DFT results

HSE run on one added water molecule (whole or as two hydroxyls) in amorphous InGaZnO4 of low density (4.75 g/cm³), at a site beside a void where it rests at charge 0 as two hydroxyls, with O bonded to In at 2.08 Å, In at 2.10 Å, and O bonded to In at 2.03 Å (remark: a learned potential made the glass; not checked against measurements, and a related check on crystals missed; one site in one model) finished: energy change on splitting the molecule into two hydroxyl groups = -0.50 eV